DFT results

With r2SCAN+SOC, we obtain for AuZr3Hf3Sb2 [P-62m] a density of states within about 0.2 eV of the Fermi level of 0.542 states/eV per atom. With OFR2, we obtain for a neutral native Se interstitial in Sn2ZrSe6 [P-3m1] (supercell size: 36 atoms, reference: pure elements) (remark: doubtful: it includes the strain energy of another functional's geometry) a formation energy of 1.5 eV. Calculations on CSi2Ge [Pmn21] with HSE06 (remark: doubtful: it includes the strain energy of another functional's geometry) yield an energy of mixing from CSi3 and CGe3 in the Pmmn structure of 7.753 meV/atom. Calculations on Nb2TaKRb2O9 [P3m1] with N12 yield a mean electronic relative permittivity of 4.982, a long-wavelength refractive index (mean over directions) of 2.232 and a birefringence (extraordinary less ordinary index) of -0.111. Calculations on a neutral N interstitial in IrAg2Zn5 [C2/m] (32-atom cell) with r²SCAN yield a largest shift of a host atom of 0.377 Å. Calculations on In6Au12Pd [R-3] with r2SCAN+SOC yield a computed band gap of 0.0 eV. With r²SCAN, we obtain for the (001) facet of CdPb2S3 [Immm] (film 6.1 angstroms in thickness) a surface energy of 0.6 J/m2. Calculations on the (110) surface of WCr4 [I4/m] (13.7 Å film) with HSE06 yield a work function of 3.8 eV.